Task: estimate the PBEsol on rescaled r2SCAN geometries result for Cl at an interstitial site in intermetallic ScAl in Pm-3m (ground-state configuration, Cl adjacent to 2 Al and 4 Sc, for HCl reacting to give dissolved Cl and free H2) (remark: not checked against measurements).
Answer: solution energy (without zero-point energy) 1.65 eV and solution energy (with zero-point energy from r2SCAN) 1.66 eV